First-principles data

Within r2SCAN, Hf<sub>2</sub>Ir<sub>3</sub>In<sub>2</sub> (R-3m) is found to have an ε<sub>2</sub> at 3 eV excluding the intraband (Drude) term of 11 and an ε<sub>2</sub> at 5 eV excluding the intraband (Drude) term of 16.

La2AuZn (Pmma) was studied in r2SCAN, where its ε<sub>2</sub> at 3 eV excluding the intraband (Drude) term equals 6.2 and its ε<sub>2</sub> at 5 eV excluding the intraband (Drude) term equals 8.5.

Within r2SCAN+U, Ba<sub>4</sub>CrNb<sub>3</sub>O<sub>12</sub> (Im-3m) is found to have an ε<sub>2</sub> at 0.5 eV excluding the intraband (Drude) term of 1.2, an ε<sub>2</sub> at 0.75 eV excluding the intraband (Drude) term of 14, an ε<sub>2</sub> at 1 eV excluding the intraband (Drude) term of 5.7, an ε<sub>2</sub> at 1.25 eV excluding the intraband (Drude) term of 2.0, an ε<sub>2</sub> at 1.5 eV excluding the intraband (Drude) term of 0.91 and an ε<sub>2</sub> at 2 eV excluding the intraband (Drude) term of 0.20.

Within r2SCAN, Hf<sub>3</sub>In<sub>3</sub>Al<sub>2</sub> (P-62m) is found to have an ε<sub>2</sub> at 3 eV excluding the intraband (Drude) term of 17 and an ε<sub>2</sub> at 5 eV excluding the intraband (Drude) term of 10.

Within r2SCAN, CaYPt (Pnma) is found to have an ε<sub>2</sub> at 0.5 eV excluding the intraband (Drude) term of 51, an ε<sub>2</sub> at 0.75 eV excluding the intraband (Drude) term of 31, an ε<sub>2</sub> at 1 eV excluding the intraband (Drude) term of 24, an ε<sub>2</sub> at 1.25 eV excluding the intraband (Drude) term of 24, an ε<sub>2</sub> at 1.5 eV excluding the intraband (Drude) term of 21 and an ε<sub>2</sub> at 2 eV excluding the intraband (Drude) term of 12.

Within r2SCAN, VRh<sub>6</sub>Al (P4/mmm) is found to have an ε<sub>2</sub> at 0.5 eV excluding the intraband (Drude) term of 66, an ε<sub>2</sub> at 0.75 eV excluding the intraband (Drude) term of 65, an ε<sub>2</sub> at 1 eV excluding the intraband (Drude) term of 66, an ε<sub>2</sub> at 1.25 eV excluding the intraband (Drude) term of 66, an ε<sub>2</sub> at 1.5 eV excluding the intraband (Drude) term of 73 and an ε<sub>2</sub> at 2 eV excluding the intraband (Drude) term of 45.

Within r2SCAN, LaSi3 (P63/mmc) is found to have an ε<sub>2</sub> at 0.5 eV excluding the intraband (Drude) term of 51, an ε<sub>2</sub> at 0.75 eV excluding the intraband (Drude) term of 29, an ε<sub>2</sub> at 1 eV excluding the intraband (Drude) term of 24, an ε<sub>2</sub> at 1.25 eV excluding the intraband (Drude) term of 21, an ε<sub>2</sub> at 1.5 eV excluding the intraband (Drude) term of 25 and an ε<sub>2</sub> at 2 eV excluding the intraband (Drude) term of 26.

Within r2SCAN, Ni<sub>5</sub>B<sub>3</sub> (I4/mcm) is found to have an ε<sub>2</sub> at 3 eV excluding the intraband (Drude) term of 7.8 and an ε<sub>2</sub> at 5 eV excluding the intraband (Drude) term of 8.7.

Within r2SCAN, Ca<sub>2</sub>Mg<sub>3</sub>Au<sub>9</sub> (C222) is found to have an ε<sub>2</sub> at 3 eV excluding the intraband (Drude) term of 6.4 and an ε<sub>2</sub> at 5 eV excluding the intraband (Drude) term of 4.8.

Within r2SCAN, AgGa5 (Cmmm) is found to have an ε<sub>2</sub> at 0.5 eV excluding the intraband (Drude) term of 122, an ε<sub>2</sub> at 0.75 eV excluding the intraband (Drude) term of 92, an ε<sub>2</sub> at 1 eV excluding the intraband (Drude) term of 83, an ε<sub>2</sub> at 1.25 eV excluding the intraband (Drude) term of 58, an ε<sub>2</sub> at 1.5 eV excluding the intraband (Drude) term of 47 and an ε<sub>2</sub> at 2 eV excluding the intraband (Drude) term of 21.

Within r2SCAN, NiCu<sub>2</sub>Zn (I-4m2) is found to have an ε<sub>2</sub> at 0.5 eV excluding the intraband (Drude) term of 36, an ε<sub>2</sub> at 0.75 eV excluding the intraband (Drude) term of 26, an ε<sub>2</sub> at 1 eV excluding the intraband (Drude) term of 23, an ε<sub>2</sub> at 1.25 eV excluding the intraband (Drude) term of 21, an ε<sub>2</sub> at 1.5 eV excluding the intraband (Drude) term of 19 and an ε<sub>2</sub> at 2 eV excluding the intraband (Drude) term of 23.

SrLa<sub>2</sub>Pd<sub>9</sub> (R-3m) was studied in r2SCAN, where its ε<sub>2</sub> at 3 eV excluding the intraband (Drude) term equals 14 and its ε<sub>2</sub> at 5 eV excluding the intraband (Drude) term equals 7.1.